Simulation summary

Crystal, Symmetry, System, Functional, ε_inf specified in the AMSET settings
KBaYMoO6, F-43m, "temperature: 900, bands: hse06, carriers: electrons, doping: 19", perturbation theory (r2SCAN), 4.6
Ba3C4N2, P2_1/c, "temperature: 900, bands: hse06, carriers: electrons, doping: 19", perturbation theory (r2SCAN), 4.8
CuGaSnTe4, I-4, "temperature: 600, bands: hse06, carriers: electrons, doping: 19", perturbation theory (r2SCAN), 12.1
Cd2ZnSe3, Imm2, -, perturbation theory (r2SCAN), 6.5
AgAlGeSe4, I-4, "temperature: 600, bands: hse06, carriers: holes, doping: 19", perturbation theory (r2SCAN), 7.0
LaAsS, Pnma, "temperature: 900, bands: hse06, carriers: electrons, doping: 19", perturbation theory (r2SCAN), 11.3
GaO, Pbca, "temperature: 300, bands: hse06, carriers: electrons, doping: 19", perturbation theory (r2SCAN), 4.2
AgZn2AlTe4, I-42m, "temperature: 900, bands: hse06, carriers: electrons, doping: 19", perturbation theory (r2SCAN), 7.8
Tl2GaAlTe4, I-42m, "temperature: 600, bands: hse06, carriers: electrons, doping: 19", perturbation theory (r2SCAN), 10.6
TlCu3S2, C2/m, -, perturbation theory (r2SCAN), 11.5
Sn3TeSe2, P2_1/c, "temperature: 600, bands: hse06, carriers: electrons, doping: 19", perturbation theory (r2SCAN), 16.7
CdTe2, Pbca, "temperature: 600, bands: hse06, carriers: holes, doping: 19", perturbation theory (r2SCAN), 12.3
Ag2HgSiTe4, I-4, "temperature: 600, bands: hse06, carriers: electrons, doping: 19", perturbation theory (r2SCAN), 10.8
ordered Mg0.25Hg0.75Te, P-43m, "temperature: 600, bands: hse06, carriers: holes, doping: 19", perturbation theory (r2SCAN), 10.7
PbSnGe2Te4, R3m, "temperature: 900, bands: hse06, carriers: electrons, doping: 19", perturbation theory (r2SCAN), 34.8
SbAsTe3, Pnma, -, perturbation theory (r2SCAN), 26.2
Zn2Ga3RhO8, R-3m, "temperature: 300, bands: hse06, carriers: electrons, doping: 19", perturbation theory (r2SCAN), 4.4
AgSi2P3, Cc, "temperature: 600, bands: hse06, carriers: electrons, doping: 19", perturbation theory (r2SCAN), 12.7
Cu2ZnSiSe3S, Cm, -, perturbation theory (r2SCAN), 7.9
Sr3Hg3Sb4, I-43d, "temperature: 300, bands: hse06, carriers: electrons, doping: 19", perturbation theory (r2SCAN), 25.1
Ag3CuSi2Te6, P1, "temperature: 300, bands: hse06, carriers: holes, doping: 19", perturbation theory (r2SCAN), 11.9
Hg2SiTe4, I-4, "temperature: 600, bands: hse06, carriers: electrons, doping: 19", perturbation theory (r2SCAN), 11.4
AuInSiTe4, P222, -, perturbation theory (r2SCAN), 10.9
Ag2ZnSnTe4, I-4, "temperature: 900, bands: hse06, carriers: holes, doping: 19", perturbation theory (r2SCAN), 11.2